DFT results

formula; system; functional; remark; Al 2p3/2 relative binding energy (substrate line set to zero) [eV]
RuAl(110) (clean surface); "surface Al atom (bonded to 6 Ru and 4 Al, and to W of the adsorbate; 0.1 Å below the adsorbate-free surface's top heavy atom; one of 2 alike) beside reacted WCl5 (split into Cl3W (on Al and Ru) and 2 × Cl (on Al and Ru)), surface coverage 1.00 nm⁻²"; RPBE ΔSCF on r2SCAN+rVV10 geometries; "its lab check passed, but had no case like this; other products may be lower"; 0.30
NiAl(110) (clean surface); "surface Al atom (bonded to 6 Ni and 3 Al, and to Cl of the adsorbate; 0.2 Å above the adsorbate-free surface's top heavy atom; one of 4 alike) beside reacted SnCl4 (split into Cl3Sn (on Al and Ni) and Cl (on Al and Ni)), surface coverage 1.08 nm⁻²"; PBEsol ΔSCF on r2SCAN+rVV10 geometries; "its lab check passed, but had no case like this; other products may be lower"; 0.37
bare α-Al2O3(0001); "surface Al atom (bonded to 3 O, and to N of the adsorbate; 0.3 Å above the adsorbate-free surface's top heavy atom) beside reacted SiH3(NEt2) (split into C4H12NSi (on Al and O) and H (on Al)), coverage 0.73 per nm²"; PBEsol ΔSCF on r2SCAN+rVV10 geometries; "its lab check passed, but had no case like this; other products may be lower"; -0.44
bare AlN(10-10); "surface Al atom (bonded to 3 N, and to Cl of the adsorbate; 0.1 Å below the adsorbate-free surface's top heavy atom) beside reacted SiCl4 (split into Cl3Si (on Al and N) and Cl (on Al)), coverage 1.08 per nm²"; PBEsol ΔSCF on r2SCAN+rVV10 geometries; "its lab check passed, but had no case like this; other products may be lower"; 0.41